[AK13] wadsleyite (Mg2SiO4) (space group Imma), Mn substituting for Mg (site 1 of 3), 1 in 8: total spin magnetic moment of the cell = 5.001 Bohr magnetons, highest spin moment of any atom = 4.605 Bohr magnetons
[GGA-PBEsol] BaSc2Se4O12 (space group P-1), Fe substituting for Se (site 2 of 2), 1 in 8: total spin magnetic moment of the cell = 4 Bohr magnetons, highest spin moment of any atom = 2.676 Bohr magnetons
[PBEsol+SOC] silicon(IV) oxide (SiO2) (space group P6322), Re-for-Si substitution, 25% Re substitution: total spin magnetic moment of the cell = 1.001 Bohr magnetons, maximum magnitude of the site-projected orbital moment = 0.160 Bohr magnetons
[r²SCAN] Fr2NaRhF6 (space group Fm-3m), Cd-for-Na substitution, 1/4 substitution: total spin magnetic moment of the cell = 1 Bohr magnetons, highest spin moment of any atom = 0.244 Bohr magnetons